Q: What does PBEsol give for BaAg₂SiS₃Se [Cmc2₁]?
A: The mean electron effective mass is 0.20 electron masses.

Q: What does PBEsol+SOC give for VReFe4 [F-43m]?
A: The computed band gap is 0.0 eV.

Task: estimate the r²SCAN result for BaZrN2 [R-3m].
Answer: formation energy -1.3 eV per atom

Task: estimate the PET-OMat-S (machine-learned potential) result for HfO2 [P42/nmc] (-1.6% uniaxial strain along [110]).
Answer: energy relative to the unstrained cell 3.848 meV/atom and uniaxial stress, positive in tension -6.845 GPa

Task: estimate the HSE06 result for InAl₄Sb₅ [Imm2].
Answer: computed smallest direct gap 1.712 eV

Q: What does PBEsol give for Pt₃Te₂ [Cmcm]?
A: The density of states within about 0.2 eV of the Fermi level is 0.575 states/eV per atom.

Q: What does PBEsol give for LaVO4 [I41/a]?
A: The formation energy is -3.1 eV per atom.

Task: estimate the PBEsol result for Y₂Cr₂C₃ [C2/m] (ε_biax = -1% in the (001) plane).
Answer: volume 13 Å³ per atom

Q: What does MS1 give for GaAl₃SbAs₃ [P3m1] (remark: doubtful: the gap is so narrow that the bands may be inverted)?
A: The hole mass (harmonic mean over directions) is 0.228 m_e.

Q: What does PBEsol give for Fe₂Pd₂Ni₃ [C2/m] (ε_biax = +1.6% in the (001) plane)?
A: The net magnetic moment is 1.2 μB per atom.

Q: What does r²SCAN give for Ti₂Te [P6₃/mmc]?
A: The volume is 20 Å³ per atom.

Task: estimate the r²SCAN result for RbNaIrF6 [P312].
Answer: net magnetic moment 0.1 μB per atom